{"compound": "Cs2PuBrCl5", "space_group": "Cm, monoclinic", "method": "DFT-PBEsol", "shear modulus (Hill average) [GPa]": 5.73, "Young's modulus (Hill average) [GPa]": 14.91, "highest zone-centre vibration of the computed cell [cm⁻¹]": 282.6, "largest spin moment on one atom [μB]": 3.969, "energy of mixing from Cs2PuCl6 and Cs2PuBr6 in the P-3m1 structure [meV/atom]": 2.010, "Poisson's ratio (Hill average)": 0.301}
{"compound": "NaAgCdSiTe4", "space_group": "I-4, tetragonal", "method": "PET-OMat-S (machine-learned potential)", "shear modulus (Hill average) [GPa]": 7.76, "Young's modulus (Hill average) [GPa]": 21.40, "elastic constant C11 [GPa]": 42.50, "elastic constant C12 [GPa]": 26.55, "elastic constant C13 [GPa]": 25.91, "elastic constant C33 [GPa]": 30.05}
{"compound": "SrAu2SiS3Se", "space_group": "P1, triclinic", "method": "PET-MAD-S 1.6 (machine-learned potential)", "shear modulus (Hill average) [GPa]": 10.10, "Young's modulus (Hill average) [GPa]": 27.00, "Poisson's ratio (Hill average)": 0.337, "longitudinal speed of sound in a polycrystal [km/s]": 2.666, "transverse speed of sound in a polycrystal [km/s]": 1.322, "elastic Debye temperature [K]": 151.9}
{"compound": "Au-Cu compound Au2Cu3", "space_group": "I4/mmm, tetragonal", "method": "DFT-HSE06", "remark": "doubtful: the cell is unstable against strain in DFT", "shear modulus (Hill average) [GPa]": 24.87, "Young's modulus (Hill average) [GPa]": 70.27, "elastic constant C11 [GPa]": 136.2, "elastic constant C12 [GPa]": 135.2, "elastic constant C13 [GPa]": 125.9, "elastic constant C33 [GPa]": 166.2}